{"formula": "MgYPd4Sn2", "sg": "R-3m", "case": "(11-20) surface, 4.6 Å film", "xc": "r2SCAN+D3(BJ)-ATM", "remark": "doubtful: it includes the strain energy of another functional's geometry", "surface formation energy [J m-2]": 1.16}
{"formula": "SnTaTi (001) surface", "sg": "I4/mmm", "case": "t_film = 21.9 Å", "xc": "r2SCAN+SOC", "remark": "doubtful: it includes the strain energy of another functional's geometry", "surface formation energy [J m-2]": 0.90}
{"formula": "GaNi₂AgF₈ (100) surface", "sg": "Cmmm", "case": "t_film = 10.0 Å", "xc": "HISS", "remark": "doubtful: it includes the strain energy of another functional's geometry", "surface formation energy [J m-2]": 0.53}
{"formula": "PbZrO₃ (PZO)", "sg": "P2₁/c", "case": "(001) surface plane, t_film = 11.3 Å", "xc": "MACE-MPA-0 (machine-learned potential)", "surface formation energy [J m-2]": 0.46}